crystal, case, functional, remark, length of the reacting H–C bond in the transition-state structure [Å], length of the reacting Ru–O bond in the transition-state structure [Å], length of the reacting O–H bond in the transition-state structure [Å], shortest of the 5 reacting Ru–C distances at the transition state [Å], "d(Ru–C)_TS, longest of 5 reacting pairs [Å]"
amorphous SiO2 with 4.1 OH per nm², "reaction O-H* + Ru(EtCp)2 → O-Ru(EtCp)* + EtCpH (Ru(EtCp)2 = bis(ethylcyclopentadienyl)ruthenium) at a full inhibitor layer of methanesulfonic acid (bound by MeSO3H + OH* → CH3SO3* + H2O; 3.4 per nm²), 1.45 nm² cell", r²SCAN+rVV10, a spectator ligand has slipped on or left its metal; one patch of a glass that a learned potential made; the slab has a lower form, 2.56, 3.12, 1.31, 2.13, 2.23